Simulation summary

Compound; System; Theory; Remark; Result
SiCl2 on Ni-terminated δ-Ni2Si(100) (b < a < c setting) with 5.7 SiCl nm⁻² preadsorbed; 1.05 nm² cell; rev-vdW-DF2; the layer rearranges into a higher form than its reference, and a lower one may exist; "closest Cl(ads)–Ni(surf) contact 2.31 Å; closest Si(ads)–Ni(surf) contact 2.19 Å; r_max(Cl–Si), adsorbate-internal bonds 2.20 Å"
SiCl4_ad on the NiSi(111) facet terminated by both Ni and Si in the presence of 7.8 preadsorbed nickel atoms per nm²; 1.16 nm² cell; rev-vdW-DF2; -; "closest Cl(ads)–Ni(surf) contact 2.32 Å; r_max(Cl–Si), adsorbate-internal bonds 2.07 Å"